## ScMgCa2Se4 (P2/m)
r2SCAN results
formation energy per atom: -1.93 eV atom⁻¹

## Ga9Fe3Y2 (Cmcm)
r2SCAN results
minimum Fe–Ga interatomic distance: 2.50 Å
minimum Y–Ga interatomic distance: 2.98 Å

## Na2Se·5H2O (Cmcm)
r²SCAN+rVV10 results
number of 2p electrons per oxygen atom in filled states: 5.0
normalized first moment of the occupied O 2p projected density of states about the VBM: -4.76 eV
number of 1s electrons per hydrogen atom in filled states: 0.4
normalized first moment of the occupied H 1s projected density of states about the VBM: -7.57 eV
number of 4p electrons per selenium atom in filled states: 5.1
normalized first moment of the occupied Se 4p projected density of states about the VBM: -0.26 eV

## In7Ba (P4/mmm)
r2SCAN results
ratio of absorption cross-section to particle volume for a small sphere suspended in water at wavelengths of 400 to 700 nm: 11 μm²/μm³
ratio of absorption cross-section to particle volume for a small sphere suspended in water at wavelengths of 700 to 1350 nm: 3.8 μm²/μm³

## ordered AuSe0.5S0.5 (Cm)
r²SCAN+rVV10 results
single-crystal elastic constant C11: 36.3 GPa
single-crystal elastic constant C12: 17.5 GPa
single-crystal elastic constant C13: 27.9 GPa
single-crystal elastic constant C22: 116 GPa
single-crystal elastic constant C23: 29.9 GPa
single-crystal elastic constant C33: 49.1 GPa

## Bi6InCa2 (C2/m)
r²SCAN+rVV10 results
single-crystal elastic constant C44: 31.6 GPa
single-crystal elastic constant C55: 14.2 GPa
single-crystal elastic constant C66: 13.9 GPa
single-crystal elastic constant C15: 13.5 GPa
single-crystal elastic constant C25: -6.0 GPa
single-crystal elastic constant C35: 4.8 GPa

## TaCu2SmSr2O8 (P4/mmm)
r²SCAN+U results
number of 2p electrons per oxygen atom in filled states: 5.1
normalized first moment of the occupied O 2p projected density of states about the VBM: -2.71 eV

## KEr2Cu3Se5 (Cmcm)
HSE06 results
remark: 4f levels left out
calculated VBM–CBM gap: 1.95 eV

## SnLa6As2Se3 (C2/m)
r²SCAN+rVV10 results
occupied Se 4p band centre relative to E_F: -4.12 eV

## HfLa3K3S8 (R-3m)
r²SCAN+rVV10 results
average Bader charge of K: 0.82 e
average Bader charge of La: 1.92 e
average Bader charge of Hf: 2.28 e
average Bader charge of S: -1.31 e

## Al2ZnBa (R-3m)
r2SCAN results
wavelength of the dip in reflectivity: 480 nm
dip reflectance: 46 %

## Cs2KAlSb2 (Ibam)
r²SCAN+SOC results
r²SCAN bandgap including SOC: 1.40 eV

## InTi5 (Cmmm)
r2SCAN results
volume scaling exponent of the magnetic moment: 1.50
inverse volume compressibility: 108 GPa

## Sr2NiSn6 (Amm2)
r2SCAN results
N(E_F): 0.39 per eV per atom

## Y11Mg9Pt4 (Cmmm)
r2SCAN results
minimum Y–Pt interatomic distance: 2.84 Å
minimum Mg–Pt interatomic distance: 3.08 Å
minimum Y–Mg interatomic distance: 3.21 Å

## Ga5MnLa3O14 (P321)
r²SCAN+U results
density of states effective mass for electrons: 30 m_e
effective conduction band density of states (300 K): 4.1e+21 cm⁻³
spacing of the two lowest conduction bands in the spin channel of the CBM: 0.00 eV
hole effective mass: 13 m_e
hole DOS effective mass: 11 m_e
N_V (300 K): 9.2e+20 cm⁻³